First-principles data

With r2SCAN, we obtain for an O atom (bonded to 4 In; 3.24 Å from the defect) at an O vacancy holding one H (charge +1; as H on metal; the missing O was bonded to 2 In and 1 Zn; nearest metals In at 1.9 Å, In at 2.0 Å, In at 3.2 Å, Zn at 3.4 Å and In at 3.4 Å) in a-InGaZnO4 at a low density of 5.53 g/cm³ (remark: such values missed their lab check; a learned potential made the glass; includes a lasting rearrangement of the glass) a ¹⁷O quadrupole coupling C_Q (eQV_zz/h) of 2.15 MHz and an electric field gradient asymmetry parameter of 0.33.